First-principles data

optB88-vdW predicts that Sb<sub>4</sub>O<sub>2</sub>S<sub>2</sub>TeSe [Cm, No. 8] has a theoretical energy band gap of 0.72 eV. r²SCAN+SOC gives AgPtZn<sub>2</sub> [P4/mmm, No. 123] a theoretical energy band gap of 0.00 eV.